DFT results

Crystal & Space group & Case & experimental value & Theory & Remark & Result \\
\hline
TiGe & P6₃/mmc & - & - & DFT-LDA & doubtful & Fermi velocity averaged over the Fermi surface 3.318 10⁵ m/s \\
InGa₂PAs₂ & I4̄m2 & - & - & r2SCAN meta-GGA & - & a-axis lattice constant 4.045 angstrom; c-axis length 17.34 angstrom; density 5.090 g cm⁻³; mean NN distance 2.457 angstrom \\
zinc-blende ZnSe & F-43m & -1% uniaxial strain along [001] & unstrained ZnSe (cubic, F-43m): electron mass = 0.17 m_e & DFT-LDA & - & effective mass of electrons 0.08 m_e \\
Mo & - & - & bulk modulus = 261.2 GPa (bcc, polycrystal, 298 K) & DFT-LDA & - & incompressibility 292 GPa \\
L1₁-ordered PtCu & - & +1% biaxial strain in the (0001) plane & - & DFT (PBEsol) & doubtful & density of states within about 0.2 eV of the Fermi energy 0.445 states/eV per atom \\
cristobalite-type BAsO₄ & - & - & - & DFT (PBEsol) & - & effective mass of electrons 0.68 m_e \\
GaBP₂ & P3m1 & - & - & GW (G₀W₀@LDA) & - & calculated Eg 1.11 eV \\
Hf₂Ge & I4/mcm & +0.75% biaxial strain in the (001) plane & - & DFT (PBEsol) & - & density of states within about 0.2 eV of the Fermi energy 0.396 states/eV per atom; ħω_p (directional average) 3.738 eV; basal-plane Drude plasma energy ħω_p 2.808 eV; bare c-axis plasma frequency ωp,c 5.114 eV; bulk resistivity × MFP, directional mean 18.08 10⁻¹⁶ Ω m²; in-plane ρλ product 29.10 10⁻¹⁶ Ω m² \\
SrPd₂P₂ & I4/mmm & - & - & PET-OMAD-S (machine-learned potential) & - & incompressibility 113 GPa \\
TiWRuC & P6̄m2 & - & - & PET-OMAD-S (machine-learned potential) & - & minimum optical phonon frequency ω_min at the Γ point (imaginary modes negative) 44.46 cm-1 \\
MoTiN₂ & P6̄m2 & - & - & r2SCAN meta-GGA & - & E_form -1.08 eV atom⁻¹ \\
KLaS₂ & R3̄m & - & - & PET-OMAD-S (machine-learned potential) & without LO-TO splitting & top zone-centre optical mode 226 cm-1 \\